formula, space group, measured, method, formation energy from the elements [eV atom⁻¹]
InTe, Fm-3m, "InTe (I4/mcm): formation enthalpy = -17.2 kcal/mol, or -0.373 eV/atom (298 K)", r2SCAN+rVV10, -0.39